Computed values

## Ti₃Ta on a-ZrO₂
r2SCAN results
remark: a learned potential made the glass; this method failed a lab check: effective work function on HfO₂
effective work function: 3.768 eV

## InP3 on ZnS(110)
r²SCAN with HSE06 band edges results
remark: this method failed its lab check
electron barrier height: 1.62 eV
hole barrier height: 1.74 eV